Calculated properties

Crystal, Space group, Method, Result
calcium lead selenide Ca3PbSe4, Pmmm, r2SCAN meta-GGA, crystallographic density Dx 4.92 g cm⁻³; signed distance to the hull of all other phases (positive above) 15 meV/atom; E_coh 4.29 eV atom⁻¹
sodium gadolinium titanium oxide NaGdTiO4, Pbcm, r2SCAN meta-GGA, E_form -3.2 eV atom⁻¹